DFT results

compound  space group  theory  optical absorption per unit volume of a small spherical particle in water between 400 and 700 nm [μm²/μm³]  optical absorption per unit volume of a small spherical particle in water between 700 and 1350 nm [μm²/μm³]
Mg2PdAu2  C2/m  r²SCAN  29  2.8